| compound | space group | case | theory | remark | result | observed |
|---|---|---|---|---|---|---|
| alpha-PtTi | - | - | r2SCAN meta-GGA | - | DOS near EF (about ±0.2 eV) 0.864 states/eV per atom; mean Fermi velocity ⟨vF⟩ 3.682 10⁵ m/s | - |
| ordered Ta0.5Nb0.5SbO5 | Amm2 | - | GGA-PBEsol | doubtful | hole effective mass (harmonic mean over directions) 6.383 m_e | - |
| ordered Mg0.5Cd0.5Se | R3m | -1.2% uniaxial strain along [0001] | HSE06 hybrid DFT | - | lattice constant a 4.294 Å; unit-cell parameter c 20.66 Å; theoretical density 4.451 g/cm3; avg. NN distance rNN 2.589 Å; shortest Cd nearest-neighbour distance 2.644 Å; distance from cadmium to the furthest atom in its first coordination sphere 2.652 Å | - |
| K2TeBr4 | I4/mmm | - | DFT-LDA | - | minimum optical phonon frequency ω_min at the Γ point (imaginary modes negative) 37.22 1/cm; average electronic part of the relative permittivity 4.159; mean long-wavelength refractive index 2.039; birefringence (ne − no) -0.459 | - |
| Mo3NbW | R3m | - | GGA-PBEsol | - | single-crystal elastic constant C33 409.4 GPa; single-crystal elastic constant C44 141.1 GPa; direction-averaged ωp 7.403 eV; ωp (basal plane) 7.269 eV; intraband plasma frequency ωp (E ∥ c) 7.663 eV; direction-averaged ρλ 7.817 10⁻¹⁶ Ω m² | - |
| ordered TiPtNiIn0.5Al0.5 | P-4m2 | at 6 GPa | r2SCAN meta-GGA | without LO-TO splitting | highest optical phonon frequency at Γ 346 1/cm | - |
| cubic titanium disulfide | - | - | DFT-LDA | - | longitudinal wave velocity of the polycrystalline aggregate 5.441 km/s; polycrystalline transverse sound velocity 3.079 km/s; Debye temperature from elastic wave velocities 389.7 K | TiS2 (P-3m1): Debye temperature 234 K (powder, calorimetric, from T^3 term, counting one atom per formula unit, low-temperature heat capacity) |
| MgBiSbF12 | P1 | +3% biaxial strain in the (001) plane, other dimensions held | rVV10 | - | ΔE vs. the undeformed cell 4.589 meV atom⁻¹; mean in-plane stress (negative in compression) 1.638 GPa | - |
| ZnAg2SiSe2S2 | C2 | - | r²SCAN+D3(BJ)-ATM | - | calculated VBM–CBM gap 1.75 eV | - |
| AuCaSi | P4/nmm | - | GAM | - | calculated VBM–CBM gap 0.00 eV | - |
| Rh2Cu3 | R-3m | on the lattice of Au2Cu3 | HSE06 hybrid DFT | - | DOS near EF (about ±0.2 eV) 0.410 states/eV per atom; spin polarization near the Fermi level -46.82 %; largest local spin magnetic moment μ_spin 1.248 μ_B | - |
| Pt7Mn | Fm-3m | - | WC | not the ground state | DOS near EF (about ±0.2 eV) 1.252 states/eV per atom; spin polarization near the Fermi level 5.38 %; largest local spin magnetic moment μ_spin 4.128 μ_B | - |
| tetragonal YNbO4 | I41/a | -0.75% uniaxial strain along [001] | r²SCAN+D3(BJ) | - | minimum optical phonon frequency ω_min at the Γ point (imaginary modes negative) 112.5 1/cm; average electronic part of the relative permittivity 4.462; mean long-wavelength refractive index 2.112; birefringence (ne − no) -0.066 | - |
| VZr | P4/nmm | - | r2SCAN meta-GGA | - | basal-plane ρλ 8.979 10⁻¹⁶ Ω m²; ρλ figure of merit for c-axis transport 23.16 10⁻¹⁶ Ω m² | - |
| ordered PbHf0.5Zr0.5O3 | R3 | - | GGA-PBEsol | - | hole effective mass (harmonic mean over directions) 0.884 m_e; G_Hill 24.01 GPa; polycrystalline Young's modulus (Hill) 60.09 GPa; maximum zone-centre vibrational frequency of the computational cell 641.0 1/cm; mixing energy relative to PbHfO3 and PbZrO3 in the R-3 structure 0.309 meV atom⁻¹; Poisson's ratio (Voigt–Reuss–Hill average) 0.252 | - |
| Cd3ZnSe3Te | Pm | - | DFT-LDA | - | me* 0.04 m_e | - |